formula & space group & system & theory & result \\
\hline
K2Na2Gd4Nb2O13 & C2/c & - & DFT (r2SCAN) & largest atomic moment 6.87 μB; magnetisation 0.00 T; lead of parallel spins over the best other order -2 meV per magnetic atom \\
CuAuI2 & Cmme & - & hybrid DFT (HSE06) & computed band gap 2.14 eV \\
tetragonal OsO₂ (osmium dioxide) & I4/m, No. 87 & compare: structure & PBEsol against the same structure & energy in PBEsol above the lower structure in its try's report 89 meV per atom \\
orthorhombic Mn1 N2 W1 & Pbcm, No. 57 & - & hybrid DFT (HSE06) & computed band gap 1.26 eV \\